Computed values

Q: What does DFT-PBEsol give for the band of the antisymmetric Mo-O stretch of O bonded to Hf and Mo (one mode per cell) at the reacting site after the step O-MoO2Cl* + H2O → O-MoO2(OH)* + HCl (earlier: MoO2Cl2 binds at O-H and loses Cl as HCl) on hydroxylated monoclinic HfO₂(1̄11) with terminal and bridging OH densities of 2.3 and 2.3 nm⁻² respectively (in-plane cell area of 1.3 nm²) (remark: such values missed their lab check in r2SCAN+rVV10; the product may have lower forms)?
A: The harmonic normal-mode frequency is 782 cm^-1.